{"compound": "Li2TaNbO6", "space_group": "R3", "method": "GGA-PBEsol", "ω_max(Γ) of the simulation cell [1/cm]": 891.5, "ΔE_mix vs. R3c LiTaO3 and R3c LiNbO3 [meV/atom]": 1.800}
{"compound": "ordered Si2.5Ge0.5N4", "space_group": "Pm, no. 6", "system": "neutral Si vacancy defect (Vac_Si) (site 3 of 5), periodic cell with 28 atoms", "method": "r²SCAN", "total spin moment per cell [μ_B]": 3.999}
{"compound": "Ti2GeO6", "space_group": "C2", "method": "SevenNet-l3i5 (machine-learned potential)", "vt (polycrystal) [km/s]": 2.479, "Debye temperature from elastic constants [K]": 305.6}
{"compound": "ordered SrHf0.5Zr0.5SO2", "space_group": "I4/m, no. 87", "method": "GGA-PBE", "remark": "doubtful: it includes the strain energy of another functional's geometry", "formation energy [eV per atom]": -2.71}
{"compound": "ordered In0.5Ga0.5As0.5Sb0.5(010) slab", "space_group": "Pmm2, no. 25", "system": "19.8-Å-thick slab", "method": "PET-OMAD-S (machine-learned potential)", "E_surf [J/m^2]": 0.48}
{"compound": "β-Sn3N4", "system": "Ga atom occupying a Sn lattice site (Ga_Sn), 1 in every 12 substituted", "method": "PET-OMat-S (machine-learned potential)", "substitution energy [eV]": 0.01}
{"compound": "ordered In0.2Ga0.6Al0.2Sb", "space_group": "Cm, no. 8", "system": "neutral Sb vacancy defect (Vac_Sb) (next to 4 Ga), periodic cell with 30 atoms", "method": "GGA-PBE", "average outward relaxation of the first-neighbor shell around the defect [angstrom]": -0.020, "largest displacement magnitude among host-lattice atoms [angstrom]": 0.917}
{"compound": "BaHgPb(001) slab", "space_group": "C2/m, no. 12", "system": "6.1-Å-thick slab", "method": "GGA-PBEsol", "average DOS within approximately ±0.2 eV of the Fermi level [states/eV per atom]": 0.637}
{"compound": "Y2PtNiBi2", "space_group": "R3m, no. 160", "system": "Ag atom occupying a Ni lattice site (Ag_Ni), 1 in every 4 substituted", "method": "PET-OMat-S (machine-learned potential)", "substitution energy [eV]": 0.69}
{"compound": "BaYbPBr", "space_group": "R3m, no. 160", "method": "GGA-PBE", "remark": "doubtful", "reciprocal of the direction-averaged inverse hole effective mass [m_e]": 0.714}
{"compound": "SnGeS2Se2", "space_group": "Pm", "system": "sheet, 2 layers", "method": "HSE06@PBE", "remark": "doubtful", "E_vac − E_VBM [eV]": 6.61}
{"compound": "rhombohedral Bi(0001) slab", "space_group": "R-3m, no. 166", "system": "3.8-Å-thick slab", "method": "GGA-PBE", "conduction band minimum below the vacuum level [eV]": 4.18}
{"compound": "GdPt3", "space_group": "Pm-3m", "system": "(111) surface, 11.8 Å film", "method": "r²SCAN", "net magnetization [μB per atom]": 1.77}
{"compound": "KMgSb(100) slab", "space_group": "P4/nmm, no. 129", "system": "19.4-Å-thick slab", "method": "PET-OMat-S (machine-learned potential)", "E_surf [J/m^2]": 0.40}
{"compound": "Cd6TeS3Se2", "space_group": "Cm, no. 8", "system": "neutral Cd vacancy defect (Vac_Cd) (site 6 of 6), periodic cell with 36 atoms", "method": "HSE03", "remark": "doubtful", "total spin moment per cell [μ_B]": 2}
{"compound": "IrO2", "space_group": "P42/mnm", "system": "Fe substituting for Ir, 1 in 8", "method": "GGA-PBEsol", "substitution energy [eV]": -1.32}
{"compound": "monoclinic Ag2Te(010) slab", "system": "4.5-Å-thick slab", "method": "GGA-PBE", "mean nearest-neighbour distance [angstrom]": 2.733, "distance between the top and bottom atomic planes of the slab [angstrom]": 3.430, "shortest interatomic distance [angstrom]": 2.688}
{"compound": "Ni3RuPt2", "space_group": "C2/m, no. 12", "system": "Cu atom occupying a Ni lattice site (Cu_Ni) (site 1 of 2), 8.33% Cu-doped", "method": "GGA-PBEsol", "lattice parameter a [angstrom]": 4.603, "lattice parameter b [angstrom]": 7.963, "unit cell dimension c [angstrom]": 4.423, "average distance from the dopant site to its 12 nearest neighbors [angstrom]": 2.629, "relative change in volume per atom [%]": 0.221}
{"compound": "InCu7O4", "space_group": "C2/m, no. 12", "system": "N atom occupying an O lattice site (N_O) (4-fold site), 1 in every 12 substituted", "method": "r²SCAN", "substitution energy [eV]": 2.45}
{"compound": "Sr2SbVO6", "space_group": "Pm", "method": "GGA-PBE", "calculated energy gap [eV]": 0.00}
{"compound": "InAl2As3", "space_group": "P3m1", "system": "(11-20) surface, 8.2 Å film", "method": "GLLB-SC", "calculated energy gap [eV]": 2.20}
{"compound": "Ag2NiSn", "space_group": "P4/nmm", "system": "(100) surface, 8.3 Å film", "method": "GGA-PBEsol", "average DOS within approximately ±0.2 eV of the Fermi level [states/eV per atom]": 0.443}
{"compound": "Ba2AlSb", "space_group": "Amm2, no. 38", "method": "PBE+D3", "average DOS within approximately ±0.2 eV of the Fermi level [states/eV per atom]": 0.591, "average vF [10⁵ m/s]": 2.666}
{"compound": "SiO2(110) slab", "space_group": "I-4, no. 82", "system": "6.3-Å-thick slab", "method": "GGA-PBE", "E_vac − E_VBM [eV]": 8.13, "measured": "SiO2 (amorphous): ionisation energy = 9.4 eV"}
{"compound": "ordered PbTe0.75S0.25", "space_group": "Pm-3m, no. 221", "method": "GGA-PBE", "ω_max(Γ) of the simulation cell [1/cm]": 84.24}
{"compound": "SnC", "space_group": "I-4m2", "system": "Bi substituting for Sn, under -1.5% of biaxial strain in the (001) plane, 1 in 16", "method": "GGA-PBEsol", "remark": "doubtful: the moment doesn't fit the electron count, so bands are partly filled on this k-mesh", "total spin moment per cell [μ_B]": 0.778, "largest on-site spin moment [μ_B]": 0.097}
{"compound": "ordered Cs0.5Rb0.5Cl(10-10) slab", "space_group": "P-3m1, no. 164", "system": "16.0-Å-thick slab", "method": "GGA-PBEsol", "mean nearest-neighbour distance [angstrom]": 3.251, "distance between the top and bottom atomic planes of the slab [angstrom]": 14.03, "shortest interatomic distance [angstrom]": 3.147}
{"compound": "Nowotny–Juza LiMgAs", "method": "GGA-PBE", "calculated largest Eg near the Fermi energy [eV]": 1.368, "calculated electronic gap between occupied and empty levels [eV]": 1.368}
{"compound": "Zr5ScGaTe2", "space_group": "Amm2, no. 38", "method": "r²SCAN", "calculated energy gap [eV]": 0.00}
{"compound": "ordered Hf0.75Zr0.25S1.75Se0.25", "space_group": "P1, no. 1", "system": "Nb atom occupying a Hf lattice site (Nb_Hf) (site 2 of 3), 1 in every 6 substituted", "method": "LDA", "remark": "doubtful: the moment doesn't fit the electron count, so bands are partly filled on this k-mesh", "total spin moment per cell [μ_B]": 0.659, "largest on-site spin moment [μ_B]": 0.310}
{"compound": "Cd2Zn2Te3Se", "space_group": "R3m", "method": "GGA-PBEsol", "calculated energy gap [eV]": 0.50}
{"compound": "Ta3N5", "space_group": "Cmcm", "system": "(001) surface, 10.2 Å film", "method": "GGA-PBEsol", "conduction band minimum below the vacuum level [eV]": 3.61}